amorphous mixed oxide of indium, gallium and zinc in the atomic proportions 2:1:3, 24 In atoms, defect-free quenched configuration #7
functional: HSE06 on r2SCAN geometries
remark: such values missed their lab check, which had only other elements; a learned potential made the glass
average absolute nuclear quadrupole coupling constant C_Q of ¹¹⁵In across all sites: 218 MHz
average absolute nuclear quadrupole coupling constant (C_Q) of ¹¹⁵In for the 13 sites with 5-fold oxygen coordination: 236 MHz
average absolute nuclear quadrupole coupling constant (C_Q) of ¹¹⁵In for the 11 sites with 6-fold oxygen coordination: 197 MHz

amorphous mixed oxide of indium, gallium and zinc in the atomic proportions 3:2:1, 36 In atoms, defect-free quenched configuration #7
functional: HSE06 on r2SCAN geometries
remark: such values missed their lab check, which had only other elements; a learned potential made the glass
average absolute nuclear quadrupole coupling constant C_Q of ¹¹⁵In across all sites: 206 MHz
average absolute nuclear quadrupole coupling constant (C_Q) of ¹¹⁵In for the 13 sites with 5-fold oxygen coordination: 268 MHz
average absolute nuclear quadrupole coupling constant (C_Q) of ¹¹⁵In for the 22 sites with 6-fold oxygen coordination: 171 MHz

amorphous mixed oxide of indium, gallium and zinc in the atomic proportions 1:2:1, 18 In atoms, defect-free quenched configuration #5
functional: DFT (r2SCAN)
remark: such values missed their lab check, which had only other elements; a learned potential made the glass
average absolute nuclear quadrupole coupling constant C_Q of ¹¹⁵In across all sites: 240 MHz
average absolute nuclear quadrupole coupling constant (C_Q) of ¹¹⁵In for the 10 sites with 5-fold oxygen coordination: 266 MHz
average absolute nuclear quadrupole coupling constant (C_Q) of ¹¹⁵In for the 7 sites with 6-fold oxygen coordination: 208 MHz

amorphous mixed oxide of indium, gallium and zinc in the atomic proportions 2:3:1, defects: none
functional: DFT (r2SCAN)
remark: such values missed their lab check, which had only other elements; a learned potential made the glass
¹¹⁵In C_Q magnitude averaged over sites and over 8 quenched models: 204 MHz
average absolute indium-115 quadrupole coupling constant C_Q (smallest of 8 quenched samples): 191 MHz
largest site-averaged ¹¹⁵In C_Q magnitude among 8 quenched models: 220 MHz
1σ scatter of the mean quadrupole coupling constant magnitude C_Q of ¹¹⁵In over 8 quenched samples: 11 MHz